DFT results

[RPBE on r2SCAN geometries] substitutional Sn on the Ta site in amorphous Ta₄N, mean value over the sites sampled (remark: not checked against measurements; a learned potential made the glass; other atoms move most in some hops; some hops don't start from their lowest state; only 2 sites gave a value; sites were chosen for an easy hop of the host's atom): energy barrier for hopping into an adjacent Ta vacancy = 1.05 eV
[r2SCAN] substitutional Ag on the Ta site in amorphous Ta₃₉Al₁₄N₄₇, mean value over the sites sampled (remark: not checked against measurements; a learned potential made the glass; some hops don't start from their lowest state; sites were chosen for an easy hop of the host's atom): energy barrier for hopping into an adjacent Ta vacancy = 0.43 eV
[RPBE on r2SCAN geometries] substitutional P on the Ta site in amorphous Ta₄N, mean value over the sites sampled (remark: not checked against measurements; a learned potential made the glass; some hops don't start from their lowest state; some hops end in hardly any well; sites were chosen for an easy hop of the host's atom): energy barrier for hopping into an adjacent Ta vacancy = 1.69 eV
[PBEsol on r2SCAN geometries] substitutional P on the Ta site in amorphous Ni₅₀Ta₅₀, mean value over the sites sampled (remark: not checked against measurements; a learned potential made the glass; only 2 sites gave a value; sites were chosen for an easy hop of the host's atom): energy barrier for hopping into an adjacent Ta vacancy = 0.80 eV